With r2SCAN+rVV10, we obtain for the (10-11) surface plane of NaGdSe2 (R-3m) (outermost layer half a plane of Na, subsurface Se) an outward relaxation of surface Na atoms relative to the slab center of -0.27 Å.
Calculations on the (101) surface plane of Nd2Ni2Al (Immm) (outermost layer half a plane of Ni, subsurface Nd) with r²SCAN yield a scalar surface stress ½ Tr f (positive if tensile) of 0.8 N/m.
Calculations on interstitial H in α-Ga4GeO8 (C2/m) with HSE06 yield a (+1/-1) level relative to the valence band maximum of 4.03 eV and a (+1/-1) level's depth below the conduction band minimum of 0.23 eV.
Calculations on titanium at the magnesium position adjacent to a vacant magnesium site (Ti_Mg–Va_Mg) in MgO (Fm-3m) with r²SCAN yield a relative energy of the most stable configuration found at 4.21 Å separation (q = 0, closest pair set to zero) of 0.21 eV.
With r²SCAN, we obtain for the (1-10) surface plane of Eu8In3 (P-1) (outermost layer Eu, subsurface Eu3In2) a sphere-integrated magnetisation of the outermost europium atoms of 7.07 Bohr magnetons.
Calculations on the (102) surface of RbSn2Br5 (I4/mcm) (ending in Sn over Br, from the bulk band edges) with HSE06 yield a CBM depth below vacuum of 3.30 eV.
Calculations on niobium at the silicon position (Nb_Si) in Cd2Si2AsP3 (C2) with DD-RSH-CAM yield a (+1/0) level relative to the valence band maximum of 0.64 eV, a (+1/0) level's depth below the conduction band minimum of 1.29 eV, a (0/-1) level relative to the valence band maximum of 1.49 eV and a (0/-1) level's depth below the conduction band minimum of 0.44 eV.
Calculations on yttrium vacancy hopping in Y7ScO12 (C2/c) (ion charge: 3, path: the easiest) with HSE06 on a learned potential's paths yield an energy barrier E_mig for migration confined to the ion's own sites of 2.55 eV.